Computed values

When an In atom (bonded to 4 O and 1 H; to 5 O without the defect; 1.84 Å from the defect) at an O vacancy holding two H (charge 0; as two H on metals; the missing O was bonded to 2 In and 1 Zn; nearest metals In at 2.1 Å, In at 2.5 Å, Zn at 2.5 Å, Zn at 2.6 Å and Zn at 3.7 Å) in InGaZnO4 in a low-density amorphous state at 4.75 g/cm³ is calculated with HSE06 on r2SCAN geometries (remark: such values missed their lab check, which had only other elements; a learned potential made the glass), the C_Q (e²qQ/h) of ¹¹⁵In is -290 MHz.
We ran r2SCAN+rVV10 on a free-standing (101) film of 8 cation layers cut from polar orthorhombic (Pca21) Hf0.5Zr0.5O2 (polar axis c, Hf and Zr in alternate planes, at -3% biaxial strain, with 1 × (OH⁻ added on the positive face and H⁺ added on the negative face) per 35 Å² cell) (remark: not checked against measurements) and found that its average metal–oxygen bond distance for O bonded to 2 cations at the negatively poled surface is 1.97 Å, its mean QTAIM charge of O coordinated by 2 cations at the negative-polarization surface is -1.24 e, its average metal–oxygen bond distance for O bonded to 3 cations at the negatively poled surface is 2.12 Å, its mean QTAIM charge of O coordinated by 3 cations at the negative-polarization surface is -1.31 e, its average M–OH distance for OH bridging 2 metal centers on the P− side is 2.21 Å and its mean q_Bader of OH bound to 2 cations (P− surface) is -0.70 e.
We ran transition-state theory on rev-vdW-DF2//r2SCAN+rVV10 on the reaction [C4H9S]* + HfCl4 → Cl* + [C4H9S]HfCl3 at a full inhibitor layer of butanethiol (bound by BuSH → C4H9S* + H*; 0.7 per nm²) on dried amorphous SiO2, with strained, exposed Si and 1.4 free OH per nm² (1.45 nm² cell, gas at 10 Pa) (remark: not checked against measurements; one patch of a glass that a learned potential made; the slab has a lower form; with estimated vibrations) and found that its log10 of the surface reaction rate constant relative to the adsorbed state, k in s⁻¹, T = 250 °C is -1.1.
We ran PBE0-D3(BJ)//ωB97X-D3(BJ) on gas-phase dissociative attachment (e + NiCl(OH) → OH⁻ + NiCl) (remark: not checked against measurements) and found that its thermochemical threshold E_th(0 K) is 2.16 eV.
When the elementary step CCH2OH* + * → CH2C* + OH* on Co(0001) is calculated with RPBE//rev-vdW-DF2, the transition-state energy relative to the adsorbed reactant is 0.91 eV.
When an Cu atom inserted into amorphous HfAl2O5 (charge state -1, E_F at midgap, averaged over the lowest-energy site of each cell) is calculated with PBEsol on r2SCAN geometries (remark: not checked against measurements; a learned potential made the glass; the glass settled further in some cells), the solution energy with bulk copper as the reference state is 3.15 eV and the solution energy relative to a free copper atom is -0.93 eV.
We ran transition-state theory on rev-vdW-DF2//r2SCAN+rVV10 on tetrakis(ethylmethylamido)hafnium adsorbed on bare (001) face of TiSi2 in the C54 structure (Strukturbericht notation) (1.57 nm² supercell) (remark: not checked against measurements; includes a rearrangement of the surface; the slab has a lower form) and found that its activation energy of non-dissociative desorption at 250 °C (Arrhenius) is 2.90 eV, its decadic logarithm of the molecular desorption rate constant in s⁻¹ at 150 °C is -11.4, its decadic logarithm of the molecular desorption rate constant in s⁻¹ at 250 °C is -4.8, its decadic logarithm of the molecular desorption rate constant in s⁻¹ at 350 °C is -0.3 and its decadic logarithm of the molecular desorption rate constant in s⁻¹ at 450 °C is 2.9.
When O interstitial in 10:1:1 (In:Ga:Zn) amorphous In-Ga-Zn oxide (at a site where it rests at charge 0 as a peroxide ion, with O bonded to In at 2.28 Å, In at 2.28 Å, and O bonded to Ga at 1.92 Å, In at 2.23 Å, In at 2.60 Å, Fermi level at the conduction band minimum, against ½O2) is calculated with DD-PBE0 (remark: a learned potential made the glass; not checked against measurements, and a related check on crystals missed; one site in one model; includes a lasting rearrangement of the glass), the E_f (q = -2) is -0.84 eV.